First-principles data

| formula | case | functional | remark | surface segregation energy from a substitutional site in bulk Mo, solute left at its as-cleaved site (negative if bound) [eV] |
|---|---|---|---|---|
| Cl at the bcc Mo Σ5 (210)[001] symmetric tilt GB | one solute atom per 0.89 nm² | r²SCAN | not checked against measurements | -6.58 |